nickel monosilicide (space group Pnma, #62), Fe-on-Si substitution by RPBE -> μ_Fe of the defect atom (local, > 0 if aligned with the cell moment) 2.97 μB